{"compound": "Nb2ZrC2", "space_group": "No. 71", "method": "the RPA on formation and cohesion (on r2SCAN's orbitals)", "cohesive energy in the random-phase approximation [eV per atom]": 7.56}
{"compound": "Sn7Rh12Ca2", "space_group": "No. 174", "method": "the RPA on formation and cohesion (on r2SCAN's orbitals)", "cohesive energy in the random-phase approximation [eV per atom]": 4.95}
{"compound": "Co2AlSn", "space_group": "Fm-3m", "method": "the RPA on formation and cohesion (on r2SCAN's orbitals)", "cohesive energy in the random-phase approximation [eV per atom]": 3.91}
{"compound": "SnCd6O8", "space_group": "No. 225", "method": "the RPA on formation and cohesion (on r2SCAN's orbitals)", "cohesive energy in the random-phase approximation [eV per atom]": 3.34}